Computed values

compound, space group, case, theory, remark, result
ThSbSe, P4/nmm, "neutral Se vacancy, 24-atom cell", PBEsol, -, density of states within about 0.4 eV of the Fermi energy 0.646 states/eV per atom
trigonal NiCo2Si6, "P-3m1, #164", "substitutional Fe on the Co site (FeCo), 12.5% Fe-doped", PBE, -, density of states within about 0.4 eV of the Fermi energy 0.287 states/eV per atom
tetragonal In4NP2Sb, "P-4m2, #115", "substitutional As on the P site (AsP), 1 out of 8", WC, doubtful, density of states within about 0.4 eV of the Fermi energy 0.130 states/eV per atom
trigonal Nb2Hf, "P-3m1, #164", "substitutional Mn on the Hf site (MnHf), 8.33% Mn-doped", r2SCAN, -, density of states within about 0.4 eV of the Fermi energy 1.298 states/eV per atom
Ta2WNbMo2C3N3, Cm, -, rev-vdW-DF2, -, "density of states within about 0.4 eV of the Fermi energy 0.275 states/eV per atom; energy of mixing ΔE_mix (reference states: Ta2WNb3C3N3 and Ta2WMo3C3N3, both in space group P31m) -17.24 meV/atom"
cubic Cu (copper), "Fm-3m, #225", "Hf substitutional (HfCu), 1 out of 27", PBE, -, density of states within about 0.4 eV of the Fermi energy 0.343 states/eV per atom
W2MoGe2Si4, Fmm2, "Ti substituting for W (next to 2 Ge and 8 Si), 1 in 6", r2SCAN, -, density of states within about 0.4 eV of the Fermi energy 0.223 states/eV per atom
epsilon-hafnium(II) hydride, "I4/mmm, #139", "neutral Hf self-interstitial (Hf_i), supercell size: 24 atoms", optB88-vdW, -, density of states within about 0.4 eV of the Fermi energy 0.254 states/eV per atom
rhombohedral Mo4W3, "R3m, #160", -, rVV10, doubtful, density of states within about 0.4 eV of the Fermi energy 0.563 states/eV per atom
monoclinic Zr3Hf3SiC2N3, "Cm, #8", -, PBEsol, -, density of states within about 0.4 eV of the Fermi energy 0.280 states/eV per atom
orthorhombic NiFe3B2, "Cmcm, #63", "substitutional Zn on the Ni site (ZnNi), 1 out of 4", PBEsol, -, density of states within about 0.4 eV of the Fermi energy 0.831 states/eV per atom; spin polarisation in the vicinity of the Fermi level -17.88 %; M_tot per cell 20.55 μB; highest spin magnetic moment among all atomic sites 1.819 μB
rhombohedral Nb2Si3C5, "R3m, #160", -, PBEsol, -, density of states within about 0.4 eV of the Fermi energy 0.353 states/eV per atom